Computed values

Formula; Space group; Case; Functional; Remark; Result
fluorite-type In2Au; -; substitutional Mg on the Au site, 1 in 8; hybrid DFT (HSE06); -; mean density of states in a window of roughly ±0.4 eV centred on EF 0.310 states/eV per atom
Ca2Pd3AuAl4; P-4m2; Na substituting for Ca, 1 in 8; DFT (r2SCAN); -; mean density of states in a window of roughly ±0.4 eV centred on EF 0.439 states/eV per atom
Ti6GaC; R-3; -; DFT (LDA); -; mean density of states in a window of roughly ±0.4 eV centred on EF 1.076 states/eV per atom
Sn2Nb2S7Se; P3m1, #156; -; HISS; -; mean density of states in a window of roughly ±0.4 eV centred on EF 0.273 states/eV per atom
Ni9GeSb2; P4/mmm, #123; substitutional Pt on the Ni site (site 4 of 4), 5.56% Pt; hybrid DFT (HSE06); -; mean density of states in a window of roughly ±0.4 eV centred on EF 0.415 states/eV per atom
NpB2C; R-3m, #166; neutral C-on-B antisite, 24-atom cell; DFT (PBEsol); -; "mean density of states in a window of roughly ±0.4 eV centred on EF 1.276 states/eV per atom; spin polarization P close to the Fermi level 70.34 %; net spin magnetic moment per cell 18.75 μ_B; maximum spin magnetic moment on a single atom 2.823 μ_B"
Ru7Hf4Ge6; Im-3m, #229; substitutional Nb on the Hf site, 1 in 8; DFT (LDA); -; mean density of states in a window of roughly ±0.4 eV centred on EF 0.586 states/eV per atom
Ti4CaO8; R-3m, #166; substitutional N on the O site (site 2 of 2), 12.5% N; AM05+U; -; mean density of states in a window of roughly ±0.4 eV centred on EF 0.369 states/eV per atom
Ga3Fe5; Cmmm, #65; -; BEEF-vdW; -; "mean density of states in a window of roughly ±0.4 eV centred on EF 0.819 states/eV per atom; spin polarization P close to the Fermi level -54.58 %; maximum spin magnetic moment on a single atom 2.166 μ_B"
GaCoRuV; P4mm, #99; -; SOGGA11; -; "mean density of states in a window of roughly ±0.4 eV centred on EF 0.995 states/eV per atom; spin polarization P close to the Fermi level 15.26 %; maximum spin magnetic moment on a single atom 0.500 μ_B"
NiRu2Sc3; P4/mmm, #123; -; r2SCAN+SOC; -; mean density of states in a window of roughly ±0.4 eV centred on EF 0.516 states/eV per atom
Zn8ScMg3; P3m1, #156; neutral Mg-on-Zn antisite (site 2 of 4), 36-atom cell; MS1; -; mean density of states in a window of roughly ±0.4 eV centred on EF 0.343 states/eV per atom
PdRhSrP2; I-4m2, #119; substitutional In on the Pd site, 1 in 5; hybrid DFT (HSE06); -; mean density of states in a window of roughly ±0.4 eV centred on EF 0.383 states/eV per atom
EuZn2; Imma; -; DFT (PBEsol); doubtful; mean density of states in a window of roughly ±0.4 eV centred on EF 1.976 states/eV per atom
Al3Ti4; P6_3/m, #176; -; DFT (LDA); -; mean density of states in a window of roughly ±0.4 eV centred on EF 0.794 states/eV per atom
Cd3Zn2Sc6Si; Amm2, #38; -; hybrid DFT (HSE06); -; "mean density of states in a window of roughly ±0.4 eV centred on EF 0.521 states/eV per atom; E_mix (ref. Sc6Zn5Si and Sc6Cd5Si, both Cmmm) 17.25 meV per atom"
AlY2CaO; P4/mmm, #123; neutral Y-on-Al antisite, 30-atom cell; DFT (LDA); -; mean density of states in a window of roughly ±0.4 eV centred on EF 0.696 states/eV per atom
MoAl5; R-3c; W substituting for Mo, 1 in 8; DFT (r2SCAN); -; mean density of states in a window of roughly ±0.4 eV centred on EF 0.243 states/eV per atom
Y4RuPt3; P4/mmm; -; DFT (PBEsol); -; mean density of states in a window of roughly ±0.4 eV centred on EF 0.453 states/eV per atom
Al2Zr3HfC2; P3m1, #156; neutral Al self-interstitial, 32-atom cell; LAK; -; mean density of states in a window of roughly ±0.4 eV centred on EF 0.290 states/eV per atom
GaHf4C2Se; P-6m2, #187; substitutional Sn on the Ga site, 1 in 4; hybrid DFT (HSE06); -; mean density of states in a window of roughly ±0.4 eV centred on EF 0.190 states/eV per atom
Zr4Hf2CO2; C2/m, #12; -; DFT (r2SCAN); -; "mean density of states in a window of roughly ±0.4 eV centred on EF 0.711 states/eV per atom; Voigt–Reuss–Hill shear modulus 74.54 GPa; VRH-averaged elastic modulus E 195.2 GPa; E_mix (ref. Zr6CO2 and Hf6CO2, both P-31m) -1.183 meV per atom; νH 0.309; polycrystalline longitudinal sound velocity 5.533 km/s"
Ag3SiTe4; Pmn21; -; HSE03; -; mean density of states in a window of roughly ±0.4 eV centred on EF 0.491 states/eV per atom
CrMn4O8; C2/m, #12; -; DFT (PBEsol); not the ground state; "mean density of states in a window of roughly ±0.4 eV centred on EF 0.425 states/eV per atom; spin polarization P close to the Fermi level 4.20 %; maximum spin magnetic moment on a single atom 3.598 μ_B"
Cr8N; P4_2/mnm, #136; -; DFT (r2SCAN); -; mean density of states in a window of roughly ±0.4 eV centred on EF 0.876 states/eV per atom
AlCr3FeMgO8; R3m, #160; substitutional N on the O site (next to 3 Cr and 1 Fe), 1 in 16; BLYP; not the ground state; "mean density of states in a window of roughly ±0.4 eV centred on EF 0.320 states/eV per atom; spin polarization P close to the Fermi level -26.43 %; net spin magnetic moment per cell 26.14 μ_B; maximum spin magnetic moment on a single atom 3.696 μ_B"
Al4FeLa; Pmma, #51; -; DFT (r2SCAN); -; mean density of states in a window of roughly ±0.4 eV centred on EF 0.577 states/eV per atom
IrV3Ti2; R-3m, #166; -; BEEF-vdW; -; mean density of states in a window of roughly ±0.4 eV centred on EF 0.825 states/eV per atom
TaS2; -; substitutional N on the S site in a sheet, 12.5% N; r2SCAN+SOC; -; mean density of states in a window of roughly ±0.4 eV centred on EF 0.375 states/eV per atom
Al6Cu2CoRu; P3m1, #156; neutral Al-on-Ru antisite, 40-atom cell; DFT (PBEsol); -; mean density of states in a window of roughly ±0.4 eV centred on EF 0.291 states/eV per atom
NiAs-type TiSe; P6_3/mmc, #194; substitutional Cu on the Ti site, 1 in 18; DFT (r2SCAN); -; mean density of states in a window of roughly ±0.4 eV centred on EF 0.734 states/eV per atom
NbNi7; P-6m2; neutral Nb-on-Ni antisite (site 3 of 3), 24-atom cell; DFT (r2SCAN); doubtful: the average over energy may be far from the value at the Fermi level itself, and can even change the other way; mean density of states in a window of roughly ±0.4 eV centred on EF 1.025 states/eV per atom